Simulation summary

We ran TASK on r2SCAN+rVV10 geometries on an MFM capacitor at V = 0 (film: Pca21 Hf0.5Zr0.5O2 (001), both electrodes: W (110)) (8 cation planes thick, ordered alloy, bcc W strained to fit the film, abrupt single-domain model, polarization counted from cubic fluorite, with Mo in place of all the outermost cations and 1 O added for each outermost cation at its top interface, polarized toward the top interface) (remark: not checked against measurements) and found that its out-of-plane E-field in the film (negative if depolarizing) is 4.3 MV/cm.
When the gas-phase oxidative addition Ru(CH3)Cp(CO) + Cl2 → Ru(CH3)CpCl2(CO) is calculated with PW6B95-D3(BJ)//ωB97X-D3(BJ) (remark: the same calculation in ωB97M-V missed its lab check on transition metals' reaction enthalpies), the molar reaction enthalpy ΔrH at T = 298 K is -252.8 kJ mol⁻¹.
We ran rev-vdW-DF2 on the band of the wag of SiH2 bonded to two O (mixed with the antisymmetric Si-O stretch of O bonded to Ga and Si; one mode per cell) at the reacting site after the step O-H* + O-SiH3* → (O)2SiH2* + H2 (earlier: SiH3(NiPr2) binds at O-H and loses NiPr2 as HNiPr2) on a-InGaZnO4 terminated by OH at an areal density of 6.9 nm⁻² (cell covering 1.2 square nanometres) (remark: such values missed their lab check in r2SCAN+rVV10; one small patch, and a learned potential made the glass; the product may have lower forms) and found that its harmonic frequency is 899 cm⁻¹.
When WZ ZnO(0001) between (0001)-oriented hafnium plates with no voltage across them (8 cation monolayers (ML), hcp Hf lattice-matched to the film by strain, one domain) is calculated with r2SCAN+rVV10 (remark: not checked against measurements; an interface reacted; sensitive to the k-mesh; a band edge is near the Fermi level in r2SCAN+rVV10, so carriers may spill into the film), the out-of-plane E-field in the film (negative if depolarizing) is 1.2 MV/cm.
When RuCp2 adsorbed on AlN(0001), with OH on three in four of the top Al atoms and H2O on the rest (molecularly adsorbed at 1.00 per nm²) is calculated with r2SCAN+rVV10 (remark: the slab has an unscreened polarization field; the surface is metastable, as it has a lower form; a bond of the surface opens), the shortest adsorbate-surface H(ads)···O(surf) contact (non-bonded) is 2.31 Å.
We ran DD-r2SCAN + one-dimensional multiphonon theory with HSE06 coupling on Co on Ti's site in anatase TiO2 (space group I41/amd) (net spin 4 μB at charge -1 and 3 μB at charge -2) (remark: from an extrapolated curve; such values missed their lab check badly, and real capture can be far faster) and found that its direct multiphonon electron capture cross-section at 300 K, charge state -1 is 5.2e-17 cm².
When an O atom (bonded to 2 In and 1 Ga at 1.89 to 2.15 Å) in amorphous 3:2:1 indium-gallium-zinc oxide (defect-free, melt-quenched sample 6) is calculated with r2SCAN with semicore states (remark: such values missed their lab check; a learned potential made the glass), the C_Q (e²qQ/h) of ¹⁷O is 5.45 MHz.
We ran r²SCAN on an O atom (bonded to 1 In, 1 Ga and 2 Zn; 3.51 Å from the defect) at an O vacancy (charge 0; the missing O was bonded to 1 Ga and 3 Zn; nearest metals Ga at 1.4 Å, Zn at 1.7 Å, Zn at 1.8 Å, Zn at 2.5 Å and Zn at 3.5 Å) in amorphous 1:3:6 indium-gallium-zinc oxide (remark: not checked against measurements; a learned potential made the glass; with the core hole its sign may differ) and found that its O 1s binding energy shift in the initial-state approximation, relative to the O mean in the pristine film is -0.12 eV and its defect-induced initial-state shift in the O 1s binding energy of the same atom is -0.10 eV.
We ran optB88-vdW//rev-vdW-DF2 on the formation of CH2* and O* from HCHO* on the Rh(111) slab with EtCp preadsorbed at a surface density of 1.9 nm⁻² (1.57 nm² of surface per periodic cell) (remark: the same calculation in rev-vdW-DF2 missed its lab check on clean surfaces' barriers; any barrier to entering the layer is left out) and found that its ETS − E(gas-phase reactant) is -0.03 eV.
We ran optB86b-vdW on r2SCAN geometries on Pd in an interstitial position in tetragonal IrO2 (space group P42/mnm) (remark: not checked against measurements) and found that its solution energy of Pd relative to bulk Pd is 5.22 eV.
When the transition state of the gas-phase protolysis MoHCp2I + HI → MoCp2I2 + H2 (singlet path) is calculated with ωB97X-D3(BJ), the hydrogen–hydrogen separation in the developing bond is 0.77 Å and the MBO of the forming H–H bond is 0.82.
We ran r²SCAN on the V_N–P complex in orthorhombic MoN (space group Pnma) (P coordinated by 6 Mo and 6 N, vacancy formation energy included, P referenced to P2 gas and removed N to elemental N) (remark: not checked against measurements; the defect's cell may have distorted, which slightly raises its energy) and found that its solution energy without ZPE correction is 1.34 eV and its dissolution energy including zero-point vibrational energy is 1.40 eV.